Formula & Symmetry & System & Theory & Result \\
\hline
AuAl5Si4 & Cmcm & - & r²SCAN & crystallographic density Dx 3.95 g/cm³; energy above the convex hull of competing phases 176 meV/atom; cohesive energy 3.97 eV atom⁻¹; N(EF) 0.32 per eV per atom \\
K3BaNb4O12 & #229 & double counting: following, bands: r2scan, kelvin: 600 & r2SCAN+DMFT at 600 K, paramagnetic & charge gap of the paramagnetic DMFT solution 0.0 eV; DMFT quasiparticle mass enhancement m*/mb 1.09; DMFT electronic specific heat coefficient per formula unit 10.0 mJ/(mol K²); maximum persistent local magnetic moment along one axis in the paramagnetic state (DMFT) 0.10 μ_B; largest equal-time local moment ⟨m_z²⟩^(1/2) from dynamical mean-field theory (DMFT) 1.36 μ_B \\
Na3(ClO4)(O2) & P-42m & - & r²SCAN & E_form -0.77 eV atom⁻¹ \\
KNiO2 & #122 & - & r²SCAN & energetic preference for ferromagnetism over the lowest-lying alternative ordering -187 meV per magnetic atom \\
Sr4SnO5 & P21 & - & r²SCAN & E_form -2.66 eV atom⁻¹ \\
Fe6Pd & I4/mmm & - & r²SCAN & crystallographic density Dx 8.49 g/cm³; energy above the convex hull of competing phases 2 meV/atom; cohesive energy 4.62 eV atom⁻¹; N(EF) 0.54 per eV per atom \\
HgThSe4 & P-1 & - & r2SCAN+rVV10 & average volume per atom 28.3 Å3/atom \\
CuS2 & Pa-3 & (100) surface & r2SCAN+rVV10 & workfunction 5.32 eV \\